| Compound | Symmetry | Case | Method | Remark | Result |
|---|---|---|---|---|---|
| BaIrGeO₆ | P312, No. 149 | under biaxial strain of +2% in the (0001) plane, other dimensions fixed | r2SCAN meta-GGA | - | average nearest-neighbor distance 2.020 Å; minimum first-shell coordination distance d_min of Ba 2.723 Å; first-shell Ba bond distance (max.) 2.723 Å |
| ordered Mg₀.₂₅Zn₀.₇₅O | Pmc2₁, No. 26 | applied [010]–[001] shear of +1.5% | r2SCAN meta-GGA | - | average nearest-neighbor distance 1.968 Å; minimum first-shell coordination distance d_min of O 1.957 Å; first-shell O bond distance (max.) 1.988 Å |
| ramsdellite TiO2 | Pnma | +2.4% uniaxial strain along [001], other dimensions held | HSE06 hybrid DFT | - | average nearest-neighbor distance 1.891 Å; minimum first-shell coordination distance d_min of Ti 1.889 Å; first-shell Ti bond distance (max.) 2.074 Å |
| YSc₂Ga₃N₆ | Cm, No. 8 | lattice parameters set to YSc₂In₃N₆ values | DFT (PBEsol) | - | average nearest-neighbor distance 2.069 Å; mean Ga-site bond distance (CN = 6) 2.311 Å |
| ordered TiTe₀.₅Se₀.₅ | P-6m2, No. 187 | lattice parameters set to Zr₂TeSe values | r2SCAN meta-GGA | - | average nearest-neighbor distance 2.797 Å; mean Ti-site bond distance (CN = 6) 2.846 Å |
| GeSbTe3 | P21/m | +2.25% shear strain between [010] and [100] | r²SCAN+rVV10 | - | average nearest-neighbor distance 2.874 Å; minimum first-shell coordination distance d_min of Ge 2.762 Å; first-shell Ge bond distance (max.) 3.154 Å |
| cinnabar cadmium telluride | - | applied [11-20]–[1-100] shear of +1.5% | DFT (PBEsol) | - | average nearest-neighbor distance 2.823 Å; minimum first-shell coordination distance d_min of Cd 2.821 Å; first-shell Cd bond distance (max.) 2.835 Å |
| Pd₆Cu₂B | Fm-3m, No. 225 | under biaxial strain of +3% in the (001) plane, other dimensions fixed | r2SCAN meta-GGA | - | average nearest-neighbor distance 2.236 Å; minimum first-shell coordination distance d_min of Cu 2.846 Å; first-shell Cu bond distance (max.) 2.889 Å |
| BaMn₂As₂O | P4/mmm, No. 123 | uud state | DFT (PBEsol) | - | average nearest-neighbor distance 2.399 Å |
| V₅Ag₇ | C2/m, No. 12 | lattice parameters set to V₅Pd₇ values | DFT (PBEsol) | doubtful | average nearest-neighbor distance 2.642 Å; mean Ag-site bond distance (CN = 12) 2.696 Å |
| MgMn6Se5Te2 | R3m | on the lattice of MgZn6Se5Te2 | r2SCAN meta-GGA | - | average nearest-neighbor distance 2.516 Å; mean Mn-site bond distance (CN = 4) 2.523 Å |
| ordered Sr₂Cu₃Al₀.₅Ga₀.₅ | Fmm2, No. 42 | lattice parameters set to Sr₄Au₆AlGa values | r2SCAN meta-GGA | - | average nearest-neighbor distance 2.866 Å; mean Cu-site bond distance (CN = 3) 2.694 Å |
| MnZn | P4/mmm, No. 123 | uud state | DFT (PBEsol) | - | average nearest-neighbor distance 2.593 Å |
| Ti2Ni2Zn3 | C2/m | on the lattice of Hf2Ni2Zn3 | r2SCAN meta-GGA | - | average nearest-neighbor distance 2.457 Å; mean Ti-site bond distance (CN = 12) 2.848 Å |
| Ta₂PdNi₃Al₂ | P3m1, No. 156 | lattice parameters set to Zr₂PdNi₃Al₂ values | r2SCAN meta-GGA | - | average nearest-neighbor distance 2.524 Å; mean Ta-site bond distance (CN = 14) 2.918 Å |
| wurtzite zinc telluride | - | +2% [11-20] uniaxial strain, lateral dimensions fixed | HSE06 hybrid DFT | - | average nearest-neighbor distance 2.670 Å; minimum first-shell coordination distance d_min of Te 2.670 Å; first-shell Te bond distance (max.) 2.683 Å |